Computed values

monoclinic hafnium oxide in P21/c, No. 14, sulfur-for-oxygen substitution complexed with interstitial copper, charge -1, on the O site with 3 Hf at 2.04 to 2.14 Å by r2SCAN meta-GGA (remark: such values missed their lab check, which had only other elements; the frozen core may make Hf's shifts 10 to 20% too large) → initial-state Hf 4f BE shift vs. pristine bulk (one atom, 5.0 Å from defect center) -0.41 eV, initial-state Hf 4f BE shift vs. pristine bulk (one atom, 5.2 Å from defect center) -0.42 eV